First-principles data

Compound	Space group	Method	Result
NaScSi<sub>2</sub>O<sub>6</sub> pyroxene	-	DFT-r2SCAN	energy of formation -3.16 eV per atom
AuBaLiSb2	P4/nmm	DFT-PBEsol	resistivity at 300 K 39.8 μΩ cm
HgTe<sub>2</sub>O<sub>5</sub>	No. 60	DFT-r2SCAN	theoretical Kane energy of the transition across the least direct gap 0.00 eV
Na<sub>2</sub>CaPt	No. 63	DFT-r2SCAN	energy of formation -0.43 eV per atom
PaRe<sub>2</sub>	No. 141	PBEsol, Reuss's bound at 300 K	Reuss bulk modulus at 300 K by PBEsol 237 GPa
CsTaO<sub>2</sub>(OH)<sub>2</sub>	No. 157	DFT-r2SCAN	volume 13.1 Å³ per atom
HfMoC<sub>2</sub>	No. 166	DFT-r2SCAN	volume 11.3 Å³ per atom
Sr2GaNbO6	R-3m	r2SCAN+rVV10	density 5.86 g/cm³; energy above competing phases 29 meV/atom; cohesive energy 6.10 eV/atom